bare ruthenium(0001), reaction RuO4 → RuO3* + O* at a full inhibitor layer of butanoic acid (bound by nPrCOOH → C4H7O2* + ½ H2; 6.3 per nm²), 1.57 nm² cell, gas at 10 Pa by transition-state theory on rev-vdW-DF2//r²SCAN+rVV10 (remark: not checked against measurements; from a constrained structure, not a true saddle; the adsorbed precursor is ionized, so this holds only at about one per cell; the inhibitors move aside, over an unknown barrier; the rate leaves out the wait in a deeper state, so may be far too fast; the top may be a constrained point on the way into the layer; with estimated vibrations) → log₁₀ of the net reaction rate per surface site (s⁻¹) at 150 °C, side reactions ignored -23.7, log₁₀ of the net reaction rate per surface site (s⁻¹) at 250 °C, side reactions ignored -19.1, log₁₀ of the net reaction rate per surface site (s⁻¹) at 350 °C, side reactions ignored -15.9